DFT results

We ran r2SCAN on AmScSe3 [Cmcm] and found that its mean Sc Bader volume is 10.7 Å3, its mean Am Bader volume is 21.0 Å3 and its mean Se Bader volume is 30.2 Å3. When AgAl [P2_1/m] is calculated with r2SCAN, the mean Ag Bader volume is 21.9 Å3 and the mean Al Bader volume is 11.8 Å3. We ran r2SCAN on Sc4PTe2S [P2/m] and found that its mean Sc Bader volume is 11.6 Å3, its mean P Bader volume is 28.5 Å3, its mean Te Bader volume is 35.9 Å3 and its mean S Bader volume is 26.4 Å3. When BaH2O [P4/nmm] is calculated with r2SCAN, the mean Ba Bader volume is 24.9 Å3, the mean O Bader volume is 17.2 Å3 and the mean H Bader volume is 7.0 Å3. When Cu5La2Pd5 [Pmmm] is calculated with r2SCAN, the mean La Bader volume is 20.7 Å3, the mean Pd Bader volume is 18.0 Å3 and the mean Cu Bader volume is 14.2 Å3. When Cl2FeHg [C2/m] is calculated with r2SCAN+U+rVV10, the mean Hg Bader volume is 36.0 Å3, the mean Fe Bader volume is 10.6 Å3 and the mean Cl Bader volume is 25.8 Å3. We ran r2SCAN+rVV10 on Ba6Bi2NP [P2_1/c] and found that its mean Ba Bader volume is 31.6 Å3, its mean Bi Bader volume is 65.8 Å3, its mean P Bader volume is 39.6 Å3 and its mean N Bader volume is 21.4 Å3. We ran r2SCAN+rVV10 on K3PaU2As6 [C2/m] and found that its mean K Bader volume is 22.3 Å3, its mean Pa Bader volume is 22.0 Å3, its mean U Bader volume is 21.7 Å3 and its mean As Bader volume is 36.6 Å3.